formula, space group, system, theory, result
Ga6P5As (100), No. 5, 17.6 Å film, GGA-PBE, EA 4.1 eV
NbVO4 (100), No. 119, 7.7 Å film, MACE-MPA-0 (machine-learned potential), E_surf 0.7 J/m²